1. indium phosphide (#216), ordered alloy with Y substituting for 1 of 8 In atoms, neutral In7YP8 cell of symmetry F-43m, in tension along [111], other stresses relaxed: r2SCAN lateral strain normal to both the tensile axis and [1-10] at 15% elongation -2.8 %, lateral strain normal to both the tensile axis and [1-10] at 15.8% elongation -2.8 %, lateral strain normal to both the tensile axis and [1-10] at 16.2% elongation -2.8 %, lateral strain normal to both the tensile axis and [1-10] at 16.9% elongation -2.8 %, lateral strain normal to both the tensile axis and [1-10] at 17.5% elongation -2.8 %